## reaction SiH3N(CH3)2(g) → 1/4 Si3N4(s) + 1/4 SiC(s) + H2(g) + 7/4 CH4(g)
r2SCAN+rVV10//rev-vdW-DF2 results
remark: not checked against measurements
electronic reaction energy: -3.24 eV
reaction free energy with each gas at 1 bar (200 °C): -4.11 eV
reaction free energy with each gas at 1 bar (300 °C): -4.27 eV
reaction free energy with each gas at 1 bar (400 °C): -4.43 eV

## reaction MoCl4(gas) + 4/3 SiH3CH3(gas) ⟶ Mo(solid) + 4/3 SiCl3CH3(gas) + 2 H2(gas)
RPBE//rev-vdW-DF2 results
remark: this method missed its lab check, putting depositions too far uphill
electronic reaction energy: -2.35 eV
reaction free energy with each gas at 1 bar (200 °C): -2.65 eV
reaction free energy with each gas at 1 bar (300 °C): -2.71 eV
reaction free energy with each gas at 1 bar (400 °C): -2.76 eV

## the reaction TaF5(g) + 5/3 (CH3)3CNH2(g) → TaN(s) + 5/3 CH3C(CH2)CH3(g) + 1/3 N2(g) + 5 HF(g)
optB88-vdW//rev-vdW-DF2 results
remark: this method missed its lab check, putting depositions too far uphill
electronic reaction energy: 5.46 eV
reaction free energy with each gas at 1 bar (200 °C): 2.30 eV
reaction free energy with each gas at 1 bar (300 °C): 1.71 eV
reaction free energy with each gas at 1 bar (400 °C): 1.12 eV

## the reaction Rh(C2H4)2Cp(g) + Al(N(CH3)2)3(g) → RhAl(s) + CpH(g) + 2 CH3NCH2(g) + 2 C2H4(g) + HCN(g) + H2(g) + CH4(g)
optB88-vdW//rev-vdW-DF2 results
remark: this method missed its lab check, putting depositions too far uphill
electronic reaction energy: 2.66 eV
reaction free energy with each gas at 1 bar (200 °C): -2.32 eV
reaction free energy with each gas at 1 bar (300 °C): -3.22 eV
reaction free energy with each gas at 1 bar (400 °C): -4.12 eV

## reaction 13 AlH(CH3)2(g) + TiF4(g) → Al3Ti(s) + 6 Al(CH3)3(g) + 4 Al(CH3)2F(g) + 13/2 H2(g)
RPBE//rev-vdW-DF2 results
remark: this method missed its lab check, putting depositions too far uphill
electronic reaction energy: -6.70 eV
reaction free energy with each gas at 1 bar (200 °C): -6.67 eV
reaction free energy with each gas at 1 bar (300 °C): -6.73 eV
reaction free energy with each gas at 1 bar (400 °C): -6.79 eV

## reaction 3 Rh(acac)3(g) + 8 SiH2I2(g) → Rh3Si4(s) + 4 SiI4(g) + 9 CH3CCH(g) + 9 CH2CO(g) + 7/2 H2(g) + 9 H2O(g), acac: acetylacetonate
rev-vdW-DF2 results
remark: this method missed its lab check, putting depositions too far uphill
electronic reaction energy: 22.49 eV
reaction free energy with each gas at 1 bar (200 °C): 2.82 eV
reaction free energy with each gas at 1 bar (300 °C): -0.94 eV
reaction free energy with each gas at 1 bar (400 °C): -4.66 eV

## reaction Ni(CH2CHCH2)2(g) + 2/3 Si3H8(g) → NiSi2(s) + 2 CH3CHCH2(g) + 5/3 H2(g), per Ni(CH2CHCH2)2 consumed
optB88-vdW//rev-vdW-DF2 results
remark: this method missed its lab check, putting depositions too far uphill
electronic reaction energy: -2.91 eV
reaction free energy with each gas at 1 bar (200 °C): -3.95 eV
reaction free energy with each gas at 1 bar (300 °C): -4.18 eV
reaction free energy with each gas at 1 bar (400 °C): -4.41 eV

## reaction 1/2 Co2(CO)8(g) + 2/3 Si3H8(g) → CoSi2(s) + 4 CO(g) + 8/3 H2(g)
RPBE//rev-vdW-DF2 results
remark: this method missed its lab check, putting depositions too far uphill
electronic reaction energy: 1.27 eV
reaction free energy with each gas at 1 bar (200 °C): -2.33 eV
reaction free energy with each gas at 1 bar (300 °C): -3.01 eV
reaction free energy with each gas at 1 bar (400 °C): -3.69 eV

## the reaction Ru(dmpd)2(g) + 39 O3(g) → Ru(s) + 14 CO2(g) + 39 O2(g) + 11 H2O(g), dmpd: 2,4-dimethylpentadienyl
rev-vdW-DF2 results
remark: this method missed its lab check, putting depositions too far uphill
electronic reaction energy: -132.05 eV
reaction free energy with each gas at 1 bar (200 °C): -148.14 eV
reaction free energy with each gas at 1 bar (300 °C): -151.63 eV
reaction free energy with each gas at 1 bar (400 °C): -155.03 eV

## the reaction Mo((CH3)3CN)2(N(CH3)2)2(g) + 4 SiH3Cl(g) → MoSi2(s) + 2 CH3C(CH2)CH3(g) + 2 CH3NCH2(g) + 2 SiCl2(g) + 8 H2(g) + N2(g)
RPBE//rev-vdW-DF2 results
remark: this method missed its lab check, putting depositions too far uphill
electronic reaction energy: 3.78 eV
reaction free energy with each gas at 1 bar (200 °C): -3.61 eV
reaction free energy with each gas at 1 bar (300 °C): -4.93 eV
reaction free energy with each gas at 1 bar (400 °C): -6.27 eV

## reaction 17 NiSi(s) + Ni(tmeda)Cl2(g) → 9 Ni2Si(s) + 1/2 Si3N4(s) + 6 SiC(s) + 1/2 SiCl4(g) + 8 H2(g), tmeda: tetramethylethylenediamine
rev-vdW-DF2 results
remark: this method missed its lab check, putting depositions too far uphill
electronic reaction energy: -3.91 eV
reaction free energy with each gas at 1 bar (200 °C): -9.86 eV
reaction free energy with each gas at 1 bar (300 °C): -10.74 eV
reaction free energy with each gas at 1 bar (400 °C): -11.61 eV

## reaction IrCp(CO)2(g) + 1/2 HCHO(g) → Ir(s) + CpH(g) + 5/2 CO(g)
r2SCAN+rVV10//rev-vdW-DF2 results
remark: this method missed its lab check, putting depositions too far uphill
electronic reaction energy: 1.51 eV
reaction free energy with each gas at 1 bar (200 °C): 0.00 eV
reaction free energy with each gas at 1 bar (300 °C): -0.28 eV
reaction free energy with each gas at 1 bar (400 °C): -0.57 eV

## reaction TiCl4(g) + 7/2 [AlH(CH3)2]2(g) → TiAl2(s) + 4 Al(CH3)2Cl(g) + AlH2(CH3)(g) + 5 CH4(g)
RPBE//rev-vdW-DF2 results
remark: this method missed its lab check, putting depositions too far uphill
electronic reaction energy: -2.01 eV
reaction free energy with each gas at 1 bar (200 °C): -5.34 eV
reaction free energy with each gas at 1 bar (300 °C): -6.06 eV
reaction free energy with each gas at 1 bar (400 °C): -6.76 eV

## reaction 2 RuCp2(g) + 3 SiH3CH3(g) → Ru2Si3(s) + 23/2 C2H2(g) + 15/2 H2(g)
r2SCAN+rVV10//rev-vdW-DF2 results
remark: this method missed its lab check, putting depositions too far uphill
electronic reaction energy: 25.28 eV
reaction free energy with each gas at 1 bar (200 °C): 13.71 eV
reaction free energy with each gas at 1 bar (300 °C): 11.64 eV
reaction free energy with each gas at 1 bar (400 °C): 9.54 eV

## reaction NbCp(CO)4(g) + 2 SiH3N(CH3)2(g) → NbSi2(s) + 2 CH3NCH2(g) + 5/3 CH3CCH(g) + 4 CO(g) + 19/6 H2(g)
RPBE//rev-vdW-DF2 results
remark: this method missed its lab check, putting depositions too far uphill
electronic reaction energy: 6.02 eV
reaction free energy with each gas at 1 bar (200 °C): 0.14 eV
reaction free energy with each gas at 1 bar (300 °C): -0.95 eV
reaction free energy with each gas at 1 bar (400 °C): -2.03 eV

## the reaction Ni(PF3)4(g) + Al(C2H5)3(g) → NiAl(s) + 4 PF3(g) + 3 C2H4(g) + 3/2 H2(g)
RPBE//rev-vdW-DF2 results
remark: this method missed its lab check, putting depositions too far uphill
electronic reaction energy: 2.50 eV
reaction free energy with each gas at 1 bar (200 °C): -2.55 eV
reaction free energy with each gas at 1 bar (300 °C): -3.45 eV
reaction free energy with each gas at 1 bar (400 °C): -4.35 eV

## the reaction Ir(CH2CHCH2)(CO)3(g) + AlI3(g) + 1/2 H2(g) → IrAl(s) + CH3CHCH2(g) + 3 CO(g) + 3/2 I2(g)
RPBE//rev-vdW-DF2 results
remark: this method missed its lab check, putting depositions too far uphill
electronic reaction energy: 2.22 eV
reaction free energy with each gas at 1 bar (200 °C): 0.18 eV
reaction free energy with each gas at 1 bar (300 °C): -0.22 eV
reaction free energy with each gas at 1 bar (400 °C): -0.61 eV

## the reaction Ni(CH2CHCH2)Cp(g) + SiH3CH3(g) → NiSi(s) + 9/5 CpH(g) + 13/5 H2(g)
optB88-vdW//rev-vdW-DF2 results
remark: this method missed its lab check, putting depositions too far uphill
electronic reaction energy: -0.32 eV
reaction free energy with each gas at 1 bar (200 °C): -1.85 eV
reaction free energy with each gas at 1 bar (300 °C): -2.11 eV
reaction free energy with each gas at 1 bar (400 °C): -2.38 eV

## reaction RhH(PF3)4(g) + 23/2 CH3CH(CH3)OH(g) → Rh(s) + 23/2 CH3C(CH3)O(g) + 4 PH3(g) + 12 HF(g)
optB88-vdW//rev-vdW-DF2 results
remark: this method missed its lab check, putting depositions too far uphill
electronic reaction energy: 15.95 eV
reaction free energy with each gas at 1 bar (200 °C): 2.31 eV
reaction free energy with each gas at 1 bar (300 °C): -0.10 eV
reaction free energy with each gas at 1 bar (400 °C): -2.51 eV

## the reaction Al(CH3CH(CH2)CH3)3(g) + Ru(EtCp)2(g) → RuAl(s) + 2 cyclo[C(CHCH3)CHCHCHCH](g) + 3/2 CH3CH(CH3)CH3(g) + 3/2 CH3C(CH2)CH3(g) + H2(g)
r2SCAN+rVV10//rev-vdW-DF2 results
remark: this method missed its lab check, putting depositions too far uphill
electronic reaction energy: 1.45 eV
reaction free energy with each gas at 1 bar (200 °C): -1.98 eV
reaction free energy with each gas at 1 bar (300 °C): -2.61 eV
reaction free energy with each gas at 1 bar (400 °C): -3.24 eV

## reaction 3 Ir(acac)(CO)2(g) + 5 SiH3CH3(g) → Ir3Si5(s) + 3 CH3C(O)CHCCH2(g) + C2H4(g) + 9 CO(g) + 29/2 H2(g), acac: acetylacetonate
rev-vdW-DF2 results
remark: this method missed its lab check, putting depositions too far uphill
electronic reaction energy: 12.70 eV
reaction free energy with each gas at 1 bar (200 °C): -1.88 eV
reaction free energy with each gas at 1 bar (300 °C): -4.41 eV
reaction free energy with each gas at 1 bar (400 °C): -6.97 eV

## reaction 2 Ni(CH2CHCH2)2(g) + 4 SiHCl3(g) → Ni2Si(s) + 3 SiCl4(g) + 4 CH3CHCH2(g)
r2SCAN+rVV10//rev-vdW-DF2 results
remark: this method missed its lab check, putting depositions too far uphill
electronic reaction energy: -5.08 eV
reaction free energy with each gas at 1 bar (200 °C): -5.52 eV
reaction free energy with each gas at 1 bar (300 °C): -5.67 eV
reaction free energy with each gas at 1 bar (400 °C): -5.81 eV

## reaction 1/2 IrAl(s) + Al(C2H5)3(g) → 1/2 IrAl3(s) + 9/4 C(s) + 15/4 CH4(g)
RPBE//rev-vdW-DF2 results
remark: this method missed its lab check, putting depositions too far uphill
electronic reaction energy: -2.46 eV
reaction free energy with each gas at 1 bar (200 °C): -3.97 eV
reaction free energy with each gas at 1 bar (300 °C): -4.25 eV
reaction free energy with each gas at 1 bar (400 °C): -4.52 eV

## conversion of W(CO)6(g) + Si2H6(g) into WSi2(s) + 6 CO(g) + 3 H2(g)
rev-vdW-DF2 results
remark: this method missed its lab check, putting depositions too far uphill
electronic reaction energy: 3.50 eV
reaction free energy with each gas at 1 bar (200 °C): -1.22 eV
reaction free energy with each gas at 1 bar (300 °C): -2.11 eV
reaction free energy with each gas at 1 bar (400 °C): -2.99 eV